Y2Mg4C3Se (P21/c); r²SCAN+rVV10; computed VBM–CBM gap: 0.00 eV
RbCuO (Cmcm), spin-paired calculation; r²SCAN+U; computed VBM–CBM gap: 1.25 eV
Cs26Al2P6Te7 (P-3); r²SCAN; computed VBM–CBM gap: 0.97 eV
MgZrSe3 (R-3); r²SCAN+rVV10; computed VBM–CBM gap: 1.29 eV
KB6 (Pm-3m), spin-paired calculation; r²SCAN; computed VBM–CBM gap: 0.00 eV
Sr6(O2)7 (C2/m); r²SCAN; computed VBM–CBM gap: 0.00 eV
Li3Te2 (C2); r²SCAN; computed VBM–CBM gap: 1.01 eV
GeNbO4 (P-1); r²SCAN; computed VBM–CBM gap: 2.13 eV
Hf4PtSi5 (Cm); r²SCAN; computed VBM–CBM gap: 0.00 eV
GeBPO5 (C2/c); r²SCAN+rVV10; computed VBM–CBM gap: 3.73 eV
Ba2LuO3(O2) (P2_1/c); r²SCAN; computed VBM–CBM gap: 0.59 eV
Ta7B2 (P2/m); r²SCAN; computed VBM–CBM gap: 0.00 eV
InVO3 (Pnma); r²SCAN+U; computed VBM–CBM gap: 0.94 eV
SrMg2O3 (C2/m); r²SCAN; computed VBM–CBM gap: 3.55 eV
LiNbVMoB6 (Pnma); HSE; computed VBM–CBM gap: 0.00 eV
Be6P3N (I-4m2); r²SCAN; computed VBM–CBM gap: 0.80 eV
FeGa2S5 (P2/c); r²SCAN+rVV10; computed VBM–CBM gap: 0.21 eV
ZrRh4Ir (Cmmm); r²SCAN; computed VBM–CBM gap: 0.00 eV
ScIrO4 (P2_1/c); HSE; computed VBM–CBM gap: 1.20 eV
PbGeTe2 (Fd-3m); HSE; computed VBM–CBM gap: 0.85 eV
Hf2Ni9Sn (P-3m1); GGA-PBEsol; computed VBM–CBM gap: 0.00 eV
Sc2Cr3S12 (P321); HSE; computed VBM–CBM gap: 0.73 eV
CsEuYF7 (Cm); HSE; computed VBM–CBM gap: 5.08 eV
Li2TcI6 (P-31m); HSE; computed VBM–CBM gap: 1.36 eV